First-principles data

Formula	Case	Theory	Remark	Zn 1s binding energy shift in the initial-state approximation, relative to the Zn mean in the pristine film [eV]	Defect-induced initial-state shift in the Zn 1s binding energy of the same atom [eV]
amorphous In-Zn oxide (In:Zn = 1:2)	Zn atom (with a share of the trapped electrons; neighbours O at 1.96, 1.99 and 2.08 Å; nearest metal Zn at 2.44 Å; 1.65 Å from the defect) at an O vacancy (charge 0; the missing O was bonded to 3 Zn; nearest metals Zn at 1.5 Å, Zn at 1.7 Å, Zn at 1.7 Å, Zn at 2.9 Å and Zn at 3.2 Å)	r²SCAN	not checked against measurements; a learned potential made the glass; with the core hole its sign may differ	0.80	0.88
amorphous oxide with a metal composition of In:Ga:Zn = 2:1:3	Zn atom (bonded to 4 O; 3.08 Å from the defect) at an O vacancy holding one H (charge -1; as H on metal; the missing O was bonded to 2 In and 2 Zn; nearest metals Zn at 1.5 Å, In at 1.7 Å, Zn at 2.1 Å, In at 2.5 Å and In at 3.5 Å)	r²SCAN	not checked against measurements; a learned potential made the glass; it may ionize in a larger cell; metals trap two of the electrons, and in HSE06 such forms are almost never as stable as charge +1; without the cell's charged background, about 0.2 eV higher per unit of positive charge; with the core hole its sign may differ	0.07	0.00
amorphous oxide with a metal composition of In:Ga:Zn = 1:1:4	Zn atom (bonded to 3 O and 1 H; to 4 O without the defect; 1.67 Å from the defect) at an O vacancy with one H 3.4 Å away (charge -1; as H on metal; the missing O was bonded to 1 Ga and 2 Zn; the metals nearest to the vacant site are Zn at 1.6 Å, Zn at 1.7 Å, Zn at 2.1 Å, Zn at 2.2 Å and Zn at 3.3 Å)	r²SCAN	not checked against measurements; a learned potential made the glass; it may ionize in a larger cell; metals trap two of the electrons, and in HSE06 such forms are almost never as stable as charge +1; includes a lasting rearrangement of the glass; without the cell's charged background, about 0.2 eV higher per unit of positive charge; with the core hole its sign may differ	0.97	1.15
amorphous gallium zinc oxide with an atomic Ga:Zn ratio of 1:2	Zn atom (neighbours O at 1.95, 1.96 and 2.05 Å; H at 1.64 Å; nearest metal Zn at 2.65 Å; 1.64 Å from the defect) at an O vacancy holding two H (charge +2; as one H on metal and a hydroxyl; the missing O was bonded to 1 Ga and 3 Zn; nearest metals Zn at 1.7 Å, Zn at 2.0 Å, Zn at 2.9 Å, Ga at 3.0 Å and Zn at 3.1 Å)	r²SCAN	not checked against measurements; a learned potential made the glass; includes a lasting rearrangement of the glass; without the cell's charged background, about 0.2 eV higher per unit of positive charge; with the core hole its sign may differ	1.18	0.88
amorphous Ga-Zn oxide (Ga:Zn = 1:5)	Zn atom (bonded to 4 O; 3.79 Å from the defect) at interstitial H (charge -1; as H on metal; nearest metals Zn at 1.6 Å, Zn at 1.8 Å, Zn at 3.0 Å, Zn at 3.0 Å and Zn at 3.2 Å)	r²SCAN	not checked against measurements; a learned potential made the glass; usually not the lowest form at this charge; without the cell's charged background, about 0.2 eV higher per unit of positive charge; with the core hole its sign may differ	-0.17	-0.14
amorphous indium zinc oxide with an atomic In:Zn ratio of 1:3	Zn atom (bonded to 3 O and 1 H; to 4 O without the defect; 1.78 Å from the defect) at an O vacancy holding one H (charge +1; as H on metal; the missing O was bonded to 1 In and 3 Zn; nearest metals Zn at 2.0 Å, Zn at 2.1 Å, In at 2.4 Å, Zn at 2.8 Å and Zn at 3.4 Å)	r²SCAN	not checked against measurements; a learned potential made the glass; without the cell's charged background, about 0.2 eV higher per unit of positive charge; with the core hole its sign may differ	1.12	0.60
amorphous In-Ga-Zn oxide (In:Ga:Zn = 5:1:6)	Zn atom (bonded to 6 O; 3.68 Å from the defect) at an O vacancy (charge 0; the missing O was bonded to 1 In, 1 Ga and 2 Zn; nearest metals Ga at 1.4 Å, Zn at 1.6 Å, Zn at 1.7 Å, In at 2.7 Å and Zn at 3.3 Å)	r²SCAN	not checked against measurements; a learned potential made the glass; with the core hole its sign may differ	0.30	-0.01
amorphous oxide with a metal composition of In:Ga:Zn = 1:2:1	Zn atom (bonded to 5 O; 4.00 Å from the defect) at an O vacancy (charge 0; the missing O was bonded to 2 Ga and 2 Zn; nearest metals Ga at 1.3 Å, Zn at 1.8 Å, Zn at 2.0 Å, Ga at 2.4 Å and Ga at 3.2 Å)	r²SCAN	not checked against measurements; a learned potential made the glass; includes a lasting rearrangement of the glass; with the core hole its sign may differ	-0.55	-0.03